Simulation summary

triclinic Sr3Cr2Ge4O14 (space group No. 1)
functional: r2SCAN
net spin moment: 0.26 Bohr magnetons per atom

monoclinic manganese phosphorus trisulfide (space group No. 12), [010] axis strained uniaxially by +0.75%
functional: LDA+U
net spin moment: 0.00 Bohr magnetons per atom

Pb2RuTaO6 (space group Pmm2)
functional: LAK
net spin moment: 0.10 Bohr magnetons per atom

orthorhombic Hf2SiRuN4 (space group No. 47)
functional: SCAN
net spin moment: 0.18 Bohr magnetons per atom

PtCoNi2B2 (space group Fmm2), on the lattice of MnCoNi2B2
functional: PBE
net spin moment: 0.13 Bohr magnetons per atom

D022 VPd3 (space group No. 139)
functional: PBE
remark: not the ground state
net spin moment: 0.11 Bohr magnetons per atom

CrOI, sheet
functional: PBE+U
remark: not the ground state
net spin moment: 1.00 Bohr magnetons per atom

WVS2Se2 (space group P-6m2)
functional: PBE+D3(BJ)
net spin moment: 0.11 Bohr magnetons per atom

rhombohedral chromium(III) selenide (space group No. 148)
functional: PBEsol
net spin moment: 0.00 Bohr magnetons per atom

trigonal MoVS2Te2 (space group No. 156), [1-100] axis strained uniaxially by +1.5%
functional: rVV10
net spin moment: 0.13 Bohr magnetons per atom

cubic La2TiVO6 (space group No. 225)
functional: PBEsol
net spin moment: 0.16 Bohr magnetons per atom

orthorhombic Sr2GaMnO5F (space group No. 47), +4.5% [100]/[001] shear strain
functional: r2SCAN
remark: not the ground state
net spin moment: 0.30 Bohr magnetons per atom